Calculations on a C atom (bonded to H and 2 C; C-C 1.38 to 1.48 Å) of intact adsorbed Pt(MeCp)Me3 on pristine p(2×2)-reconstructed Ge(100) with buckled dimers (adsorbate coverage of 0.78 per nm²) with r2SCAN ΔSCF on r2SCAN+rVV10 geometries (remark: not checked against measurements; partly dissociated, with a bond stretched by over 18%; at best metastable, as a reacted form is lower) yield an initial-state part of the C 1s shift (relative to C bonded to H, 2 C and Pt in gaseous Pt(MeCp)Me3, 1.41, 1.43 and 2.33 Å from its heavy neighbours) of 0.94 eV. Calculations on an O atom (neighbours Zn at 1.93 Å (which has 4 O), Zn at 1.99 Å (4 O), Zn at 2.04 Å (4 O), Zn at 2.07 Å (5 O)) in a-InZnO (In:Zn = 1:5) (defect-free, melt-quenched sample 2, broadened by 1 eV, energy scale aligned to the experimental peak of ZnO) with r2SCAN with half a core hole (remark: such values missed their lab check; a learned potential made the glass) yield an oxygen K-edge absorption peak energy (5th of 5 peaks) of 545.0 eV. Calculations on Mn in an interstitial position in zinc-blende Si0.5Ge0.5 (ordered alloy, spin-2 center in the +1 charge state, nearly C_3v symmetric) with r2SCAN on HSE06 geometries yield a total spin population on the Ge atoms of 0.16 electrons, a total spin population on the Mn atoms of 3.62 electrons and a total spin population on the Si atoms of 0.22 electrons. Calculations on an O atom (bonded to 2 In and 1 Ga; 1.74 Å from the defect) at interstitial H (charge +1; as a hydroxyl; nearest metals Ga at 2.7 Å, Ga at 2.7 Å, In at 2.8 Å, In at 2.8 Å and In at 3.0 Å) in amorphous In-Ga-Zn-O (In:Ga:Zn = 4:1:1) with LAK on r2SCAN geometries (remark: such values missed their lab check; a learned potential made the glass) yield a nuclear quadrupole coupling constant C_Q of ¹⁷O of 3.58 MHz. Calculations on one impact of a neutral 35 eV Ar atom on bare Cu(111) (incident along the normal, aimed at a point 0.1 Å from the middle of the widest gap between the top atoms, on a line that passes 1.36 Å from Cu at the top and 1.47 Å from Cu at the top, slab at 0 K, at the moment of the greatest force on the projectile) with r2SCAN molecular dynamics (remark: one trajectory, not a mean) yield a force on the incident particle of 27.6 eV/Å, a separation between the projectile and its nearest Cu neighbour of 1.58 Å, a projectile depth d below the host's uppermost atom (d < 0 above it) of -0.62 Å and an E_kin of the projectile of 15.94 eV. Calculations on the precursor complex in the gas-phase ligand metathesis of ReF6 with AlH(CH3)2 giving ReHF5 and Al(CH3)2F (spin multiplicity 2) with PW6B95-D3(BJ)//ωB97X-D3(BJ) (remark: not checked against measurements; strong spin-orbit coupling is left out) yield an enthalpy at 298 K with respect to the infinitely separated reactants of -25.5 kJ mol⁻¹. With HSE06 on r2SCAN geometries, we obtain for an O atom (bonded to 4 In; to 3 In without the defect; 2.71 Å from the defect) at an O vacancy holding one H (charge +1; as H on metal; the missing O was bonded to 4 In; nearest metals In at 2.0 Å, In at 2.4 Å, In at 2.4 Å, In at 2.9 Å and In at 3.4 Å) in a-InZnO (In:Zn = 5:1) (remark: such values missed their lab check; a learned potential made the glass) a nuclear quadrupole coupling constant C_Q of ¹⁷O of 2.63 MHz. Calculations on Al on Zr's site next to W on Hf's site in HfZrO4 (Pc) (polar orthorhombic phase, Hf and Zr in alternate (001) planes, charge -2, spin 3/2, about C1 symmetry, nucleus: W with 6 O at 2.08 to 2.24 Å, part of the defect and with the most spin) with r2SCAN on HSE06 geometries (remark: transition-metal guests' couplings missed their lab check; the orbital term is left out, and may be large; the isotropic part lacks core polarization; in a test radical the isotropic part was over 25% off the all-electron value) yield a dipolar hyperfine constant T(¹⁸³W) (A∥ = A_iso + 2T) of -1.97 MHz. With LAK ΔSCF on r2SCAN geometries, we obtain for a Ga atom (neighbours O at 1.86, 1.87 and 1.90 Å; H at 1.55 Å; nearest metal Zn at 2.96 Å; 1.55 Å from the defect) at an O vacancy holding one H (charge +1; as H on metal; the missing O was bonded to 1 In and 3 Ga; nearest metals Ga at 1.9 Å, Ga at 2.1 Å, Ga at 2.5 Å, In at 2.5 Å and Ga at 3.2 Å) in amorphous In-Ga-Zn-O (In:Ga:Zn = 1:4:1) (remark: not checked against measurements; a learned potential made the glass; without the cell's charged background, about 0.2 eV higher per unit of positive charge) a Ga 2p binding energy relative to the average for gallium in the defect-free film of 0.38 eV. Calculations on silicon on the phosphorus sublattice at the P core of an undissociated 60° perfect dislocation in indium phosphide (F-43m, cubic) (Burgers vector 1/2⟨110⟩, line along ⟨110⟩, glide plane (111), core structure: glide set, with a 5/7 ring and a single period, one defect per 16.7 Å of line) with HSE06 on r2SCAN geometries (remark: the same calculation in r2SCAN missed its lab check in Si; includes the potential of a charged line, which depends on the cell) yield an E_bind to the dislocation, positive when bound, E_F at 63% of E_g from the valence band maximum, q_core = +1 and q_bulk = -1 of 1.41 eV. Calculations on B on Si's site next to Si on Hf's site in HfSiO4 (I41/amd) (charge -2, spin 1/2, about Cs symmetry, nucleus: O with 2 Si at 1.63 to 1.80 Å and 1 Hf at 2.38 Å, 1.8 Å from the atom with the most spin) with r2SCAN on HSE06 geometries (remark: in a test radical the isotropic part was over 25% off the all-electron value) yield an isotropic hyperfine interaction with the oxygen-17 nucleus of -110 MHz and an anisotropic part b of the ¹⁷O hyperfine interaction (A∥ = a_iso + 2b) of -6.88 MHz. Calculations on the band of the Si-O stretch of OH bonded to Si (mixed with the motion of the slab's own bonds; bend of OH bonded to Si; the higher in wavenumber of 2 such; 2 modes per cell) at the reacting site after the step O-H* + SiMe3(OEt) → O-SiMe2(OEt)* + CH4 on OH-terminated α-cristobalite SiO2(101) with 4.9 single Si-OH groups per nm² (cell covering 1.6 square nanometres) with rev-vdW-DF2 (remark: such values missed their lab check in r2SCAN+rVV10; the product may have lower forms) yield an intensity-weighted mean harmonic frequency of 957 cm-1. Calculations on a Zr atom occupying a Ga lattice site in ordered Ga0.875Al0.125As (F-43m, cubic) (ordered alloy, 24g, As×4 at 2.46 Å on average) with r2SCAN yield a zirconium Bader net charge at a total defect charge of +1 of 1.78 e and a zirconium Bader net charge at a total defect charge of 0 of 1.60 e. With RPBE//rev-vdW-DF2, we obtain for the reaction H2O* → OH* + H* on Ir(111) precovered with 7.8 Cl per nm² (1.03 nm² cell) (remark: the layer rearranges into a higher form than its reference, and a lower one may exist; the search may have missed a lower arrangement of the layer) a transition-state energy relative to the adsorbed reactant of 1.62 eV, a reverse activation barrier from the separately adsorbed products of 0.41 eV, an E_TS − E(gas-phase reactant) of 1.42 eV and a change in apparent activation energy relative to the clean surface, both measured from the gas phase of 0.63 eV. Calculations on the Pd–vacancy pair in niobium (Im-3m, cubic) (ground-state configuration along the migration path) with PBEsol (remark: this method missed its lab check) yield a relaxation volume ΔV_rel of -11.3 Å³. Calculations on a Mn atom occupying an Al lattice site in zinc-blende aluminum arsenide (charge-state-specific ground-state geometry) with r2SCAN (remark: not checked against measurements) yield an acceptor ionization energy (−1/0) of 0.38 eV, a rate of change with pressure of E_T − E_V for the (0/-1) level of 15 meV/GPa and a rate of change with pressure of E_C − E_T for the (0/-1) level of -35 meV/GPa. With DD-RSH-CAM, we obtain for Na on Al's site in zinc-blende AlP (F-43m) a charge-state transition level (0/+1) referenced to the VBM of 0.43 eV. Calculations on a self-supporting film (orientation (111), thickness 0.64 nm) of tantalum nitride (Fm-3m, cubic) (5-layer slab, Ta-terminated on both sides) with PBEsol on rescaled r2SCAN geometries (remark: not checked against measurements) yield a per-atom excess energy E_exc vs. bulk (0 K, extra atoms vs. Ta metal) of 0.539 eV atom⁻¹ and a surface energy per nominal area at 0 K (excess atoms referenced to Ta metal) of 2.60 J m⁻². With HSE06 on r2SCAN geometries, we obtain for a Zn atom (bonded to 4 O; 3.18 Å from the defect) at interstitial H (charge -1; as a hydroxyl; nearest metals Zn at 2.5 Å, Zn at 2.6 Å, Zn at 2.7 Å, In at 2.9 Å and Zn at 3.2 Å) in a-InZnO (In:Zn = 1:1) (remark: such values missed their lab check; a learned potential made the glass; it may ionize in a larger cell; metals trap two of the electrons, and in HSE06 such forms are almost never as stable as charge +1) a ⁶⁷Zn quadrupole coupling constant (C_Q) of 20.1 MHz. With r2SCAN+rVV10, we obtain for an O atom (bonded to H and C; donating an H bond to O) of intact adsorbed acetic acid on C-type (bixbyite) In2O3(111) without adsorbates (adsorbate coverage of 0.56 per nm²) (remark: at best metastable, as a reacted form is lower) an O–H bond length of 0.97 Å, an O–C bond length of 1.40 Å, a H-bond distance between its own H and the accepting O atom of 2.18 Å and a Δz above the uppermost heavy atom of the adsorbate-free surface of 1.8 Å. With ωB97M-V/C-PCM//B3LYP-D4, we obtain for Si-H bond oxidation by H2O2 in aqueous solution, SiH(NH2)2-H cluster model of hydrogen-rich nitride or polysilazane (1 M etchant, +3 explicit H2O, multi-step oxidation) (remark: this method missed its lab check; in ωB97M-V/SMD it lies below a neighboring minimum, so is no barrier from that side) a TS2 free energy vs. free reactants (2 H transfers, 25 °C) of 52.8 kJ mol⁻¹. With harmonic transition-state theory on rev-vdW-DF2, we obtain for the reaction CH3OH* → CH3O* + H* on Ru(0001) precovered with 5.9 CH3 per nm² (1.02 nm² cell) (remark: this method missed its lab check on clean surfaces' barriers) a log10 k_fwd (s⁻¹) at 200 °C of 9.4, a log10 k_fwd (s⁻¹) at 300 °C of 10.1, a log10 k_fwd (s⁻¹) at 400 °C of 10.5 and a log10(k_rev/s⁻¹) at 300 °C, per site at unit coverages of 4.3. With binary-encounter-Bethe (BEB) theory on G0W0 levels//ωB97X-D3(BJ), we obtain for gaseous GaMe2(NHtBu) (name: (tert-butylamido)dimethylgallium) (remark: not checked against measurements) a total ionisation cross section σ_ion for 70 eV electrons of 24.1 Å², a total ionisation cross section σ_ion for 100 eV electrons of 23.4 Å², a total ionisation cross section σ_ion for 200 eV electrons of 18.7 Å², a total ionisation cross section σ_ion for 500 eV electrons of 11.2 Å² and a total ionisation cross section σ_ion for 1000 eV electrons of 6.87 Å². Calculations on a Sn atom occupying a Cd lattice site in zinc-blende cadmium telluride (charge 0, atom: Cd with 4 Te at 2.83 to 2.84 Å, 4.7 Å from the defect) with r2SCAN yield a ground-state Bader charge of Cd of 0.60 e and a Δq_Bader(Cd) relative to the pristine bulk of 0.00 e.